Task: estimate the r2SCAN+rVV10 result for an F atom (bonded to Al and Ru of the surface; one of 2 alike) of reacted SF6 (split into F3S (on Ru), 2 × F (on Al and Ru) and F (on Al)) on clean RuAl(110) surface (at a coverage of 1.00/nm²) (remark: other products may be lower).
Answer: interatomic distance of the F-Al bond (adsorbate to substrate) 1.75 Å, interatomic distance of the F-Ru bond (adsorbate to substrate) 2.30 Å and height h above the top non-H atom of the adsorbate-free slab 1.5 Å

Task: estimate the r2SCAN+rVV10//rev-vdW-DF2 result for MoCl2_ads on molybdenum (110) (remark: the same calculation in rev-vdW-DF2 missed its lab check).
Answer: formation energy with Mo(s), HCl(g) and H2(g) as reference states -3.09 eV

Task: estimate the transition-state theory on optB88-vdW//r2SCAN+rVV10 result for Mo(CO)6 adsorbed on a-HfO2 slab with 6.7 surface OH per nm² (1.19 nm² surface unit cell) (remark: not checked against measurements; one patch of a glass that a learned potential made).
Answer: Arrhenius activation energy of molecular desorption at 250 °C 0.72 eV, log10 of the first-order rate constant for molecular desorption in s⁻¹ at 150 °C 8.3, log10 of the first-order rate constant for molecular desorption in s⁻¹ at 250 °C 9.9, log10 of the first-order rate constant for molecular desorption in s⁻¹ at 350 °C 11.0 and log10 of the first-order rate constant for molecular desorption in s⁻¹ at 450 °C 11.8

Q: What does transition-state theory on r2SCAN+rVV10 give for one Ar atom on free-standing monolayer 1H-MoS2 with one Mo vacancy (remark: not checked against measurements; a lower site may be missing; rough, by a factor of ten or more; no tunnelling)?
A: The common logarithm of the passage rate in s⁻¹ through one opening from gas at 1 bar and 25 °C is -65.3, the log10(prefactor/s⁻¹) for single-pore barrier crossing from the gas (p = 1 bar, T = 25 °C) is 5.7, the common logarithm of the passage rate in s⁻¹ through one opening from gas at 1 bar and 400 °C is -25.5 and the log10(prefactor/s⁻¹) for single-pore barrier crossing from the gas (p = 1 bar, T = 400 °C) is 5.9.